Computed values

r2SCAN predicts that the Y3AuAl3Si2 (10-10) surface (P-62m, #189) (slab thickness = 6.0 Å) has a density of electronic states g(E) within roughly 0.2 eV on either side of the Fermi level of 0.230 states/eV per atom.